Task: estimate the B3LYP-D4/C-PCM result for the aqueous cleavage of the B-O bond of B(OH)2-OSi(OH)3 (a cluster model of borosilicate glass) by HF2⁻ (4 further explicit waters, etchant at 1 mol/L, associative path) (remark: this method missed its lab check).
Answer: Gibbs energy rise at 25 °C (between the two points that set ωB97M-V's barrier) 25.1 kJ/mol

Q: What does r2SCAN+rVV10 give for the reaction Zn(C2H5)2(g) → ZnC2H5* + C2H5* (dissociative adsorption; ZnC2H5 goes to the As atom and C2H5 to the Al atom) at two bonded surface atoms (bare Al and bare As) on clean AlAs(110) (1.36 nm² cell) (remark: its k-points omit Γ, so the gap may be too wide)?
A: The highest occupied level of the slab (before the step, relative to vacuum) is -5.81 eV and the lowest unoccupied level of the slab (before the step, relative to vacuum) is -3.97 eV.

Task: estimate the DFT-r2SCAN result for an O atom (bonded to 1 In and 2 Ga; 3.44 Å from the defect) at an O vacancy holding one H (charge -1; as H on metal; the missing O was bonded to 2 In and 1 Ga; nearest metals In at 1.6 Å, Ga at 1.8 Å, In at 2.5 Å, Ga at 3.1 Å and Ga at 3.3 Å) in amorphous indium-gallium oxide (1:2 In:Ga) (remark: not checked against measurements; a learned potential made the glass; metals trap two of the electrons, and in HSE06 such forms are almost never as stable as charge +1; without the cell's charged background, about 0.2 eV higher per unit of positive charge; with the core hole its sign may differ).
Answer: initial-state O 1s binding-energy shift (relative to its element's mean in the defect-free film) -0.12 eV and initial-state O 1s binding-energy shift (relative to the same atom without the defect) -0.01 eV

Task: estimate the ωB97M-V//ωB97X-D3(BJ) result for an intermediate in the gas-phase ligand-exchange reaction Ti(CH3)Cl3 + AlH(CH3)2 → TiHCl3 + Al(CH3)3 (singlet spin state, old bonds retained alongside the new) (remark: not checked against measurements).
Answer: enthalpy at 298 K relative to the separated reactants -41.8 kJ/mol

Task: estimate the r2SCAN ΔSCF on r2SCAN+rVV10 geometries result for an O atom (bonded to C) of intact adsorbed CO on pristine In0.5Ga0.5As(110) (areal coverage of 0.69 per square nanometer) (remark: its lab check passed, but had no case like this; the alloy is an ordered stand-in; less sure, as electrons probably drifted into a level that the hole pulls down).
Answer: core-level O 1s binding energy (from the vacuum level of the adsorbate-free surface, calibrated to one measured line) 539.13 eV

Q: What does r2SCAN + T-matrix and Boltzmann transport give for substitutional W on the In site in wurtzite InN (defects of charge +3 at 1 × 10²⁰ cm⁻³, no scattering by free electrons or holes) (remark: this method missed its lab check on dopants that give free carriers; the defect's scattering is probably a little low)?
A: The mean phonon-defect scattering rate from the force-constant change alone (0.5 THz) is 0.019 ns⁻¹, the mean phonon-defect scattering rate from the force-constant change alone (1 THz) is 0.34 ns⁻¹, the mean phonon-defect scattering rate from the force-constant change alone (1.5 THz) is 2.1 ns⁻¹, the mean phonon-defect scattering rate from the force-constant change alone (2 THz) is 8.8 ns⁻¹, the mean phonon-defect scattering rate from the force-constant change alone (3 THz) is 64 ns⁻¹ and the mean phonon-defect scattering rate from the force-constant change alone (4 THz) is 84 ns⁻¹.

Q: What does r2SCAN-D4//ωB97X-D3(BJ) give for an intermediate of the gas-phase oxidative addition NbCp(CO)3 + CH4 → NbH(CH3)Cp(CO)3 (singlet state, off-pathway, with both old and new bonds present) (remark: not checked against measurements)?
A: The enthalpy at 298 K relative to the separated reactants is -37.5 kJ/mol.

Task: estimate the ωB97M-V/SMD//B3LYP-D4 result for the aqueous oxidation of the Si-H bond of Si-H on the dimer of a nine-atom cage cut from Si(100) and capped with H (a cluster model of silicon) by H2O2 with HF (+3 explicit H2O, [preassociated etchant] = 1 M, one-step oxidation) (remark: this method missed its lab check).
Answer: electronic energy of the reactant complex relative to the separated reactants -24.3 kJ/mol, electronic energy of the transition state relative to the separated reactants (Si-O forms, H-O forms, Si-H breaks, O-O breaks and 4 H transfers) 92.0 kJ/mol and electronic energy of the product complex relative to the separated reactants -443.1 kJ/mol

Task: estimate the r2SCAN molecular dynamics result for a primary Al recoil in AlSb in F-43m (struck atom bonded to 4 Sb, 144 atoms per cell, 0 K, momentum transfer along [-1 0.15 0.55], 46° off the direction to a bonded atom, Sb lying 5.0 Å downrange at a lateral offset of 1.2 Å).
Answer: farthest excursion of the struck atom (after a recoil of 6.91 eV) 3.39 Å, farthest excursion of the struck atom (after a recoil of 8.29 eV) 3.64 Å, farthest excursion of the struck atom (after a recoil of 9.95 eV) 3.72 Å, farthest excursion of the struck atom (after a recoil of 11.9 eV) 3.70 Å, farthest excursion of the struck atom (after a recoil of 14.3 eV) 3.66 Å and farthest excursion of the struck atom (after a recoil of 17.2 eV) 3.61 Å

Q: What does r2SCAN+rVV10 give for a C atom (bonded to 2 C and O) of intact adsorbed phenol on clean Si(100)-p(2×2) with buckled dimers (areal coverage of 0.85 per square nanometer)?
A: The shortest bond length C-C is 1.34 Å, the longest bond length C-C is 1.49 Å, the bond length C-O is 1.36 Å and the height above the adsorbate-free surface's top heavy atom is 2.0 Å.

Task: estimate the HISS result for a Ga vacancy with added 2 H near the interface of Si3N4 on the polar faces of Al0.25Ga0.75N (within Al0.25Ga0.75N at 3.2 Å from interface 1, formed by Si3N4 and the metal-polar (0001) surface of Al0.25Ga0.75N) (remark: one site in one model; the same calculation in HSE06 missed its lab check).
Answer: transition level above valence band of Al0.25Ga0.75N (+2/+1) 0.80 eV, transition level above valence band of Al0.25Ga0.75N (+1/0) 0.61 eV and transition level above valence band of Al0.25Ga0.75N (0/-1) 1.99 eV

Q: What does DFT-r2SCAN give for a P interstitial in 3C-GaP (charge -1, C2 symmetry, local vibrational mode: the 4th highest of 4 found about its light atoms, in a phonon gap)?
A: The angle of the motion from a ⟨110⟩ direction (for the defect's P) is 12 degrees.

Task: estimate the r2SCAN+rVV10//rev-vdW-DF2 result for the reaction Rh(MeCp)(chd)* → Rh(chd)* + (MeCp)* on Rh(111) precovered with 5.7 NH per nm² (1.57 nm² cell, chd: 1,3-cyclohexadiene) (remark: the same calculation in rev-vdW-DF2 missed its lab check on clean surfaces' barriers; the barrier may be far too high, as the path may not begin at the reactant's lowest pose; the clean surface's value is doubtful; DFT didn't follow the whole path; the slab's lower magnetic state isn't used; it binds differently on the clean surface).
Answer: energy of the transition state less that on the clean surface, both relative to the gas 1.75 eV

Q: What does PBEsol on r2SCAN geometries give for Fe_i in CDO (SiCOH), CH3/Si = 2/3 (EF − E_VBM = Eg/2) (remark: not checked against measurements; the glass is a bond-switching model; a higher charge may be more stable; an electronic state is unsure)?
A: The most stable charge state is 1 e.

Task: estimate the ωB97M-V/C-PCM//B3LYP-D4 result for aqueous Si-N bond scission in SiF3-N(SiH3)2 (a cluster representing silicon nitride) by H3PO4 in the presence of H3O⁺ (3 additional explicit water molecules, 1 M preassociated etchant, associative pathway) (remark: this method missed its lab check).
Answer: Gibbs energy of the product complex relative to the separated reactants (25 °C) 17.5 kJ/mol

Q: What does r2SCAN+rVV10 on rev-vdW-DF2 geometries give for an ordered monolayer of the carboxylic acid C12H24O2 (R-COOH → RCOO* + ½ H2, R = undecyl) on clean Ta(110) single-crystal surface (packing density 3.72 molecules/nm², 2 per supercell) (remark: not checked against measurements)?
A: The work function of the uncoated surface is 5.01 eV.

Task: estimate the BEEF-vdW on rev-vdW-DF2 geometries result for an ordered monolayer of the thiol C6H6S (R-SH → RS* + H*, R = phenyl, H* on a surface anion) on bare hexagonal La2O3(0001) (packing density 4.99 molecules/nm², 2 per supercell) (remark: not checked against measurements; includes a rearrangement of the surface).
Answer: reaction energy per molecule (from the uncoated surface and the gas, negative if favourable) -0.68 eV

Task: estimate the DFT-HSE06 result for a lattice vacancy complexed with an interstitial F atom in alpha-Ge (lowest formation energy configuration for each q) (remark: the spin is unsure).
Answer: transition level above valence band (0/-1) 0.30 eV, pressure coefficient of the transition level's height above the valence band (0/-1) 13 meV/GPa and pressure coefficient of the transition level's depth below the conduction band (0/-1) 38 meV/GPa

Task: estimate the DFT-r2SCAN result for near-interfacial V_O defect containing 2 added F atoms, a-Al2O3 on a-InGaZnO4 (at a depth of 0.7 Å in amorphous InGaZnO4 from interface 2) (remark: one site in one model; a metastable level in HSE06; involves a charge at which the stack's own anions bond to each other; the same calculation in HSE06 missed its lab check).
Answer: transition level above valence band of amorphous InGaZnO4 (+2/+1) 0.28 eV

Q: What does PBEsol on r2SCAN geometries give for La diffusion via vacancies in Ta2AlC in P6_3/mmc (substitutional on the Al site, paired with V_Al) (remark: not checked against measurements; the host rearranges differently round the pair and the lone vacancy; in the lowest pair an atom of Ta has filled the Al vacancy and left its own site empty)?
A: The solute-vacancy binding energy (positive if they attract) is 0.71 eV.

Task: estimate the DFT-HSE06 result for substitutional Zn on the Al site complexed with an interstitial H atom in α-Al2O3 in R-3c (net magnetization 0 μB (q = 0), 1 μB (q = -1), metastable geometry for q = 0) (remark: one charge is never the lowest (negative U); one vibration describes it poorly; from an extrapolated curve; such values missed their lab check).
Answer: Huang Rhys factor (charge -1, from the geometry of charge 0) 63

Task: estimate the r2SCAN+rVV10 result for FE HfO2(111) (Pca2_1) between (111)-oriented nickel plates with no voltage across them (6 cation planes thick, fcc Ni strained to fit the film, abrupt single-domain model, polarization counted from cubic fluorite, at the interface that the polarization points away from) (remark: not checked against measurements).
Answer: distance from the film's outermost cations to the electrode's first plane 2.75 Å, buckling of the electrode's first plane 0.42 Å, Bader charge of the nearer half of the electrode 1.32 e/nm², mean magnetic moment in the electrode's first plane 0.74 μB, mean Bader charge of the film's outermost O -1.26 e and greatest height of the film's O beyond its outermost cations 1.26 Å

Task: estimate the rev-vdW-DF2 with HSE06 band edges result for Be on Zr's site in Pb2ZrTiO6 in R3m (with the pure elements as reservoirs) (remark: not checked against measurements).
Answer: formation energy with Fermi level in mid gap 3.52 eV and most stable charge with Fermi level in mid gap -2 e

Task: estimate the DFT-r2SCAN result for (01-12) cleavage of Sb in R-3m (A7-structured) (remark: this method missed its lab check; may depend on the slab's thickness; leaves out plastic flow and lattice trapping).
Answer: Griffith mode-I fracture toughness (lowest over the crack front's directions) 0.20 MPa m^0.5 and Griffith mode-I fracture toughness (highest over the crack front's directions) 0.204 MPa m^0.5

Q: What does DD-PBE0 on HSE06 geometries give for Ni on Ti's site in anatase TiO2 in I41/amd (charge +1, spin 1/2, about Cs symmetry, nucleus: O with 1 Ni at 1.84 Å and 2 Ti at 2.17 to 2.39 Å, with the most spin) (remark: a lower, rearranged state exists)?
A: The isotropic ¹⁷O hyperfine coupling a is -49.0 MHz, the axial ¹⁷O hyperfine coupling b (A∥ = a + 2b) is -129 MHz, the quadrupole coupling eQVzz/h of ¹⁷O is -12.1 MHz and the net spin on the atom (in its Voronoi cell) is 0.890 electrons.

Q: What does rev-vdW-DF2 give for the band of the wag of NH2 bonded to Si (one mode per cell) at the reacting site before the step N-H* + SiMe3(NMe2) → N-SiMe3* + HNMe2 on amorphous Si3N4 with 4.3 NH2 and 4.3 NH per nm² (1.2 nm² cell) (remark: not checked against measurements; one small patch, and a learned potential made the glass; less sure, as it couples to atoms that were held)?
A: The infrared intensity (per cell, field normal to the surface) is 23 km/mol.

Q: What does DD-PBE0 on HSE06 geometries give for substitutional F on the O site in zircon-type ZrSiO4 (charge 0, spin 1/2, about Cs symmetry, nucleus: Zr with 7 O at 2.06 to 2.28 Å and 1 F at 2.28 Å, 3.91 Å from the atom with the most spin) (remark: hardly checked against measurements for such a metal; this charge is never the stable one; the orbital term is left out, and may be large; the isotropic part lacks core polarization)?
A: The axial ⁹¹Zr hyperfine coupling b (A∥ = a + 2b) is 1.16 MHz.

Q: What does r2SCAN+rVV10 give for a 4-atom Mg cluster on Ir(111) (unreacted with the surface) (remark: this method missed its lab check)?
A: The energy of the heaped or upright form less the flat-lying form is 1.95 eV.

Q: What does r2SCAN ΔSCF on r2SCAN+rVV10 geometries give for a Cl atom (bonded to Hf, and to Hf of the surface) of intact adsorbed HfCl4 on non-crystalline HfO2 carrying 6.7 fluorine atoms per nm² of surface (areal coverage of 0.84 per square nanometer) (remark: not checked against measurements; one small patch, and a learned potential made the glass; the surface is metastable, as it has a lower form; a bond of the surface opens)?
A: The core-level Cl 2p3/2 binding-energy shift (relative to Cl bonded to Hf in gaseous HfCl4) is -1.94 eV, the initial-state part of the Cl 2p3/2 shift (relative to Cl bonded to Hf in gaseous HfCl4) is -0.81 eV and the final-state (screening) part of the Cl 2p3/2 shift (relative to Cl bonded to Hf in gaseous HfCl4) is -1.13 eV.

Q: What does r2SCAN+rVV10//rev-vdW-DF2 give for solid Os3(CO)10ClH (molecular crystal, space group P-1, 2 formula units per primitive cell) (remark: the same calculation in rev-vdW-DF2 missed its lab check on differences between like compounds; melting and decomposition are ignored)?
A: The log10 of the vapor pressure in Pa (0 °C) is -3.9, the log10 of the vapor pressure in Pa (25 °C) is -2.1, the log10 of the vapor pressure in Pa (50 °C) is -0.5, the log10 of the vapor pressure in Pa (100 °C) is 2.0 and the sublimation temperature at a vapor pressure of 1 Torr is 377 K.

Task: estimate the RPBE//r2SCAN+rVV10 result for the reaction Ga(CH3)3(g) + H* → Ga(CH3)2* + CH4(g) (exchange with a surface group; the molecule's C atom bonds to the surface group's H atom, and the rest of the molecule stays on the surface) at a surface N adatom on H-terminated GaN(0001)-(2×2) with N adatoms (1.05 nm² surface cell) (remark: not checked against measurements).
Answer: adsorption energy before reaction (negative if bound) 0.48 eV

Q: What does r2SCAN+rVV10 on rev-vdW-DF2 geometries give for an ordered monolayer of the sulfonic acid C10H5F17O3S (R-SO3H → RSO3* + H*, R = 1H,1H,2H,2H-perfluorodecyl, H* on a surface anion) on bare w-ZnO(10-10) (packing density 2.39 molecules/nm², 2 per supercell) (remark: not checked against measurements)?
A: The reaction energy per molecule (from the uncoated surface and the gas, negative if favourable) is -3.75 eV.